Computed values

La at the Σ3 (112)[1-10] symmetric tilt grain boundary of bcc Mo (1 solute atom per 0.73 nm²) was studied in GGA-PBEsol (remark: only its sign in r2SCAN was checked against measurements), where its Rice-Wang change in the work of separation per solute atom (negative if embrittling) (solute at its most stable site on either fracture surface) equals -4.11 eV.
Within r²SCAN, Sn migration by the vacancy mechanism in Ni2Si in Pnma (on Ni's site, paired with a vacancy of Ni, axes b < a < c) is found to have a Bader charge of Sn (at the transition state) of 0.43 e, a magnetic moment of Sn (at the transition state) of 0 μB, a relaxation volume (at the transition state) of 13.3 Å³, a shortest Sn-Ni distance (at the transition state) of 2.52 Å and a shortest Sn-Si distance (at the transition state) of 2.58 Å.
Within r2SCAN with a full core hole, an O atom (of a hydroxyl; neighbours Ga at 1.91 Å (which has 5 O), Zn at 1.94 Å (4 O); H at 0.975 Å; 0.97 Å from the defect) at interstitial H (charge +1; as a hydroxyl; nearest metals Zn at 2.3 Å, Ga at 2.4 Å, Ga at 2.9 Å, Zn at 3.0 Å and Ga at 3.1 Å) in Ga-Zn-O in the amorphous phase (Ga:Zn at. ratio 2:1) (remark: such values missed their lab check; a learned potential made the glass; includes a lasting rearrangement of the glass) is found to have a shift of the onset of the O K-edge absorption (relative to the same atom without the defect) of 1.77 eV and a shift of the centroid of the O K-edge absorption (relative to the same atom without the defect) of 0.76 eV.
Within ωB97M-V/SMD//B3LYP-D4, the aqueous reaction in which H2O2 oxidizes SiH(OH)2-H at its Si–H bond (3 further explicit waters, etchant at 1 mol/L, a second alternative to the lowest path found, multistep oxidation) (remark: this method missed its lab check; probably too high, as this functional overestimates saddles with a long O-O bond) is found to have a Gibbs energy barrier at 25 °C (largest rise from the reactants or any minimum reached first) of 131.8 kJ/mol.
Within r2SCAN+rVV10, Zn ad-cluster of 5 atoms on Co(0001) (lowest-lying isomer found, unreacted with the support) (remark: this method missed its lab check; a larger cell may hold a lower, longer shape; the program warned about an electronic state) is found to have a binding energy per atom against isolated adatoms (positive if bound) of 0.12 eV, an energy to detach one atom as an isolated adatom of 0.34 eV, an energy per atom relative to the bulk metal of -0.20 eV, a binding energy per atom against free atoms (positive if bound) of 1.88 eV and an energy to split into adsorbed clusters of 3 and 2 atoms of 0.50 eV.
A pair made of a carbon dopant on an aluminum site and a zinc dopant on an aluminum site in alpha-Al2O3 (charge -1, spin 1/2, about C1 symmetry, nucleus: C with 3 O at 1.36 to 1.40 Å, part of the defect and with the most spin) was studied in HSE, where its isotropic ¹³C hyperfine coupling a equals 379 MHz, its axial ¹³C hyperfine coupling b (A∥ = a + 2b) equals 79.7 MHz, its net spin on the atom (in its Voronoi cell) equals 0.673 electrons, its net s spin on the atom (in its PAW sphere) equals 0.062 electrons and its net p spin on the atom (in its PAW sphere) equals 0.395 electrons.
Within rev-vdW-DF2 on r2SCAN+rVV10 geometries, the reaction Si-O + CH3OH → Si-OCH3 + H-O of one molecule with one Si-O bond in SiCO glass without hydrogen (carbon content 9 at.%, represented by Si42C10O64) (one scissile bond of 1.67 Å selected for a low-lying transition state, with 4 O around the target Si and 2 Si around the leaving O, whose other bond is at 158° to it) (remark: the same calculation in r2SCAN+rVV10 missed its lab check on reaction energies; the glass is a bond-switching model) is found to have a reaction energy (from the free gas and the empty glass, negative if favourable) of -1.07 eV.
O2 on CO-precovered Rh(111) (9.9 CO/nm²) (supercell area of 1.01 nm²) was studied in r2SCAN+rVV10//rev-vdW-DF2 (remark: the same calculation in rev-vdW-DF2 missed its lab check on clean surfaces; the slab's lower magnetic state isn't used), where its adsorption energy (negative if bound) equals -1.09 eV.
An added N atom (bonded to 2 Al at 1.84 to 2.32 Å and 3 Zn at 1.90 to 2.15 Å; 0.1 Å into the amorphous InGaZn4O7 from the interface) at an O vacancy with 2 N in place of 2 O beside it (charge 0; 0.7 Å into the amorphous Al2O3 from the interface) in a stack of non-crystalline Al2O3 layer over a non-crystalline InGaZn4O7 underlayer was studied in PBEsol ΔSCF on HSE06 geometries (remark: atoms' shifts narrowly missed their lab check; one small model of the interface; includes a wider rearrangement of the stack; atoms move off their sites), where its core-level N 1s binding energy (from the valence band maximum of amorphous InGaZn4O7, calibrated to one measured line) equals 395.49 eV.
Within ωB97M-V//r2SCAN+rVV10, the ligand transfer F* + HBr → Br* + HF, which hands Br to a top Hf atom (originally bonded to 5 F and 3 O) on F-covered monoclinic HfO2(-111), 18.3 F atoms/nm² (1.31 nm² supercell) (remark: not checked against measurements; a surface atom is also pulled from its site; other bonds change too; the product has a lower form; the starting site has a lower form; the surface is metastable, as it has a lower form) is found to have a reaction energy (from the separated reactants to the separated products) of 1.13 eV and a desorption energy of the gaseous product of 0.91 eV.
Within LDA, monoclinic (P21/c) HfO2 with C on 3.12% of the anion sites and compensating vacancies on 3.12% of the O sites (stress-free, Hf32C2O60 cell) is found to have a mean static permittivity (at fixed strain) of 17.3, a lowest principal static permittivity (at fixed strain) of 15.0, a middle principal static permittivity (at fixed strain) of 18.2 and a highest principal static permittivity (at fixed strain) of 18.8.
Within r2SCAN on HSE06 geometries, a vanadium dopant on a titanium site in tetragonal SrTiO3 (charge -1, spin 1, about C1 symmetry, nucleus: O with 1 Ti at 1.93 Å, 1 V at 1.96 Å and 4 Sr at 2.68 to 2.81 Å, 1.96 Å from the atom with the most spin) (remark: some of the distortion may be the host's own) is found to have a quadrupole coupling eQVzz/h of ¹⁷O of -1.35 MHz and a net spin on the atom (in its Voronoi cell) of 0.005 electrons.
An H atom (neighbours Zn at 1.72 Å (which has 3 O), In at 1.99 Å (5 O); nearest O at 2.60 and 2.85 Å) at an O vacancy holding one H (charge 0; as H on metal; the missing O was bonded to 3 In and 1 Zn; nearest metals Zn at 1.8 Å, In at 2.2 Å, In at 2.4 Å, In at 2.4 Å and Ga at 3.7 Å) in glassy InGaZnO4 was studied in LAK on r2SCAN geometries (remark: not checked against measurements; a learned potential made the glass; it may ionize in a larger cell; this form is never the stable one in HSE06), where its isotropic ¹H hyperfine coupling equals 87 MHz, its principal ¹H hyperfine value (smallest in size) equals 81.0 MHz, its principal ¹H hyperfine value (middle in size) equals 82.0 MHz and its principal ¹H hyperfine value (largest in size) equals 99.0 MHz.
Within HSE06 on r2SCAN geometries, a Zn atom (bonded to 4 O; 3.60 Å from the defect) at an O vacancy holding one H (charge +1; as H on metal; the missing O was bonded to 2 Ga and 1 Zn; nearest metals Zn at 1.9 Å, Ga at 2.0 Å, Ga at 3.1 Å, Zn at 3.3 Å and Zn at 3.5 Å) in Ga-Zn-O in the amorphous phase (Ga:Zn at. ratio 1:1) (remark: such values missed their lab check; a learned potential made the glass) is found to have a quadrupole coupling C_Q of ⁶⁷Zn of 25.7 MHz.
Within r²SCAN, an extra Mo atom in amorphous La2O3 (charge +5, mean over cells) (remark: a learned potential made the glass; a saddle is unconfirmed) is found to have a Bader charge of Mo (at the transition state of migration) of 2.41 e, a net spin moment (at the transition state of migration) of 1 μB, a distance from Mo to its nearest atom (at the transition state of migration) of 1.80 Å and a strain energy of the glass (at the transition state of migration) of 17.57 eV.
The etch step (*Si)3CH + CF3(g) → (*Si)3C• + CHF3(g) (CF3• taking H) on H/4H-SiC(000-1) at a coverage of one H on every surface C site (cell area 0.98 nm²) was studied in HSE06-D3(BJ)//r2SCAN+rVV10 (remark: on the hexagonally stacked one of this polytype's two terraces), where its lowest unoccupied level of the slab (after the step, with any gaseous product gone, relative to vacuum) equals -2.71 eV.
Within HISS, interstitial O near the interface of SiO2 on Si0.75Ge0.25(001) strained to Si (1.8 Å into the Si0.75Ge0.25 from interface 1, bonded to 2 Si at charge 0, bonded to 2 Si at charge -2) (remark: one site in one model; one charge is only metastable; the defect moves or rebonds away from this site; its depth differs with its charge; the same calculation in HSE06 missed its lab check) is found to have a transition level above valence band of Si0.75Ge0.25 (0/-2) of 2.86 eV.
Within transition-state theory on r2SCAN+rVV10, the etch step CH3F(g) → CH3 (on 1 Ge) + F (on 1 Si) (CH3F breaking its C-F bond) on clean Si0.5Ge0.5(100) p(2×2) with asymmetric dimers (cell area 1.22 nm²) (remark: not checked against measurements; one random arrangement of the alloy) is found to have a log10 of the rate of crossing the barrier in s⁻¹ (from the gas at 1 Torr, per free site, 250 °C) of 4.4, a log10 of the rate of crossing the barrier in s⁻¹ (from the gas at 1 Torr, per free site, 600 °C) of 3.8, a log10 of the rate constant of crossing the barrier in s⁻¹ (from the adsorbed state, 25 °C) of 9.8, a log10 of the rate constant of crossing the barrier in s⁻¹ (from the adsorbed state, 250 °C) of 10.9 and a log10 of the rate constant of crossing the barrier in s⁻¹ (from the adsorbed state, 600 °C) of 11.6.
A pair made of a boron dopant on a silicon site and interstitial hydrogen in zircon-type HfSiO4 (charge +1, spin 1/2, about C1 symmetry, nucleus: Hf with 8 O at 2.05 to 2.33 Å, 2.33 Å from the atom with the most spin) was studied in HSE (remark: the isotropic part lacks core polarization), where its isotropic ¹⁷⁷Hf hyperfine coupling a equals -9.89 MHz and its axial ¹⁷⁷Hf hyperfine coupling b (A∥ = a + 2b) equals -0.66 MHz.
Within DD-PBE0 on HSE06 geometries, a pair made of a germanium dopant on an yttrium site and a silicon dopant on an yttrium site in cubic Y2O3 (charge +1, spin 1/2, on the Y site with 6 O at a mean 2.28 Å and the Y site with 6 O at a mean 2.28 Å, about C1 symmetry, nucleus: O with 1 Ge at 1.85 Å and 3 Y at 2.36 to 2.48 Å, 1.85 Å from the atom with the most spin) (remark: this charge is never the stable one) is found to have an isotropic ¹⁷O hyperfine coupling a of -29.6 MHz, an axial ¹⁷O hyperfine coupling b (A∥ = a + 2b) of -9.35 MHz, a quadrupole coupling eQVzz/h of ¹⁷O of -4.97 MHz and a net spin on the atom (in its Voronoi cell) of 0.056 electrons.
A Cl atom (bonded to Hf) of intact adsorbed HfCl4 on bare hexagonal La2O3(0001) (coverage 0.83 per nm²) was studied in r2SCAN on r2SCAN+rVV10 geometries, where its Bader charge of Cl (ground state) equals -0.66 e.
Mg on C's site next to interstitial C in C in Fd-3m (charge -1, C1 but nearly Cs symmetry, local vibrational mode: the 2nd highest of 2 found about its light atoms, mostly of atoms other than the defect's C) was studied in HSE06 at r2SCAN's lattice, where its harmonic wavenumber equals 1628 cm-1.
Within r2SCAN ΔSCF on r2SCAN+rVV10 geometries, a surface Ni atom (bonded to 6 Si, and to Ti of the adsorbate; 1.5 Å below the adsorbate-free surface's top heavy atom; one of 2 alike) beside intact adsorbed TiI4 on bare NiSi(010), in the setting Pnma, whose b is the shortest axis (coverage 0.89 per nm²) (remark: its lab check passed, but had no case like this; the thin slab distorts; the surface is metastable, as it has a lower form; partly dissociated, with a bond stretched by over 18%; its calibration, in a metal, may not carry over; at best metastable, as a reacted form is lower) is found to have a core-level Ni 2p3/2 binding energy (from the Fermi level, calibrated to one measured line) of 853.31 eV.
Within HSE06 on r2SCAN geometries, an In atom (bonded to 7 O; to 6 O without the defect; 3.15 Å from the defect) at an O vacancy with one H 3.0 Å away (charge +1; as H on metal; the missing O was bonded to 2 In and 2 Ga; the metals nearest to the vacant site are In at 2.2 Å, Ga at 2.4 Å, Ga at 2.4 Å, In at 2.8 Å and Ga at 3.4 Å) in amorphous In-Ga oxide (In:Ga = 1:1) (remark: such values missed their lab check, which had only other elements; a learned potential made the glass) is found to have a quadrupole coupling C_Q of ¹¹⁵In of -241 MHz.
An O atom (bonded to 3 Ga; 2.00 Å from the defect) at an O vacancy holding one H (charge -1; as H on metal; the missing O was bonded to 3 Ga; nearest metals Ga at 1.5 Å, Ga at 2.1 Å, Ga at 2.4 Å, Ga at 3.7 Å and Ga at 3.8 Å) in amorphous InGaZnO_x (In/Ga/Zn molar ratio 1/4/1) was studied in r²SCAN (remark: not checked against measurements; a learned potential made the glass; metals trap two of the electrons, and in HSE06 such forms are almost never as stable as charge +1; without the cell's charged background, about 0.2 eV higher per unit of positive charge; with the core hole its sign may differ), where its initial-state O 1s binding-energy shift (relative to its element's mean in the defect-free film) equals 0.08 eV and its initial-state O 1s binding-energy shift (relative to the same atom without the defect) equals 0.32 eV.
AlN in the NaCl (B1) structure containing 6.25% magnesium and 2.08% molybdenum on the metal sites (fully relaxed Al44Mg3MoN48 supercell, one special quasi-random structure) was studied in r²SCAN (remark: not checked against measurements), where its lattice constant a equals 4.064 Å.
the reaction Ir(C2H4)2(acac)* → Ir(CH3C(O)CC(CH3)O)(C2H4)2* + H* on Ir(111) precovered with 5.6 CO per nm² (1.61 nm² cell, acac: acetylacetonate) was studied in rev-vdW-DF2 (remark: this method missed its lab check on clean surfaces' barriers; the barrier may be too high, as the path starts above the reactants' lowest state; it binds differently on the clean surface), where its energy of the transition state less that on the clean surface, both relative to the gas equals 1.12 eV.
Within r2SCAN+rVV10//rev-vdW-DF2, Hf(NH2)Br3* → Hf(NH)Br3* + H* on Hf/N-terminated HfN(100) (remark: this method puts whole depositions too far uphill) is found to have a reaction energy (each species adsorbed separately) of -0.50 eV.
Within r2SCAN+rVV10//rev-vdW-DF2, the reaction RuF5* + Si* → RuF4* + SiF* on Ru/Si-terminated CsCl-type RuSi(110) precovered with 14.4 Si per nm² (supercell area of 0.97 nm²) (remark: the same calculation in rev-vdW-DF2 missed its lab check on clean surfaces' barriers; an adsorbed state may be short-lived; it may split as it lands; the surface itself rearranges; the barrier may be far too high, as the path may not begin at the reactant's lowest pose; the path may rise further; only an estimate, as no saddle converged) is found to have an activation barrier from the separately adsorbed reactants of 1.27 eV.
the reaction Ni(CH2CHCH2)2(g) + 6 O2(g) → Ni(s) + 6 CO2(g) + 5 H2(g) was studied in rev-vdW-DF2 (remark: this method missed its lab check, putting depositions too far uphill), where its electronic reaction energy equals -24.52 eV, its reaction free energy with each gas at 1 bar (200 °C) equals -27.14 eV, its reaction free energy with each gas at 1 bar (300 °C) equals -27.55 eV and its reaction free energy with each gas at 1 bar (400 °C) equals -27.97 eV.
Within RPBE//r2SCAN+rVV10, the reaction Al(acnac)* + F* + Hacnac(g) → Al(acnac)2* + HF(g) (acnac = 4-iminopent-2-en-2-olate) at a top Al atom (originally bonded to 5 F) on α-AlF3(01-12) at its fivefold site (1.92 nm² cell) (remark: not checked against measurements; a state may be metastable) is found to have a reaction energy of the ligand's uptake of 1.84 eV.
diffusion of the pair of substitutional S and a vacancy on Al sites along the coincidence interface of Al3Sc(111) with O-terminated α-quartz SiO2(0001) (3:4 surface unit cells, twist angle 30°, in-plane strain in SiO2 of 1.7% and 1.7%) was studied in r²SCAN (remark: this method missed its lab check; an idealized interface; a lower structure may exist), where its migration barrier (along [10-1]) equals 2.98 eV, its migration barrier (along [-12-1]) equals 2.98 eV, its migration barrier in the easiest direction minus the bulk's equals 1.57 eV and its migration barrier in the easiest direction minus the bulk's, plus the segregation energy equals -2.58 eV.